Calculated properties

r2SCAN predicts that Li3AlO3 [P-31m] has a modulus of rigidity of 81.6 GPa and an E of 195 GPa.
r2SCAN predicts that VCo3B6 [Amm2] has a modulus of rigidity of 150 GPa and an E of 385 GPa.
r2SCAN+rVV10 predicts that MgCd2ZnPo4 [I-42m] has a modulus of rigidity of 13 GPa and an E of 34 GPa.
PBE predicts that Pt2Sn3 [P6_3/mmc] has a modulus of rigidity of 30 GPa and an E of 83 GPa.
r2SCAN+rVV10 gives Cs2TiAl2As4 [P4_2/mcm] a modulus of rigidity of 23.6 GPa and an E of 57 GPa.
r2SCAN+rVV10 predicts that KAuBr2 [P2_1/c] has a modulus of rigidity of 4 GPa and an E of 11 GPa.
PBE gives PrSiB3 [Cmmm] a modulus of rigidity of 95 GPa and an E of 232 GPa.
r2SCAN gives Heusler Co2ZrSn [Fm-3m] a modulus of rigidity of 87.4 GPa and an E of 222 GPa.